Calculated properties

BaSr2V2O8 (R-3m) by r2SCAN meta-GGA -> atomic volume 14.5 Å³/atom
NaSr4Ni6Zn2Si (P-3m1) by r2SCAN+rVV10 -> atomic volume 22.9 Å³/atom
RuIrTe4 (P21/c), (010) slab by r2SCAN+rVV10 -> vacuum work function 4.58 eV
PaCuSi (P63/mmc), (10-12) slab by r2SCAN meta-GGA -> vacuum work function 3.70 eV
CdSiP2 (Pca21) by HSE06 hybrid DFT -> calculated energy band gap 2.21 eV; vs experimental value: CdSiP2 (chalcopyrite, I-42d): band gap = 2.1 eV (300 K)
Al2Si2O7 (P21/c), (010) slab by r2SCAN meta-GGA -> surface energy γ 1.47 J/m2
Sn2O3 (R-3) by rev-vdW-DF2 -> density 5.46 g/cc, E_compound − E_competing phases 43 meV atom⁻¹
Pb7BiTe8 (Fm-3m), no spin by r2SCAN+rVV10 -> density 8.17 g/cc, E_coh 3.18 eV per atom, DOS at EF 0.335 per eV per atom
ordered Sb2Te0.5Se2.5 (P21/c), (010) slab by r2SCAN+rVV10 -> surface energy γ 0.20 J/m2
ordered ScAs0.5P0.5 (I41/amd) by r2SCAN meta-GGA -> density 4.13 g/cc, E_compound − E_competing phases 7 meV atom⁻¹, E_coh 5.21 eV per atom, DOS at EF 0.11 per eV per atom
Hf2NbC3 (P63/mmc) by r2SCAN meta-GGA -> density 10.96 g/cc, E_compound − E_competing phases 168 meV atom⁻¹, E_coh 7.79 eV per atom, DOS at EF 0.30 per eV per atom
Pb2AlNbO6 (Fm-3m), (11-20) slab by r2SCAN meta-GGA (remark: may be polar) -> surface energy γ 2.79 J/m2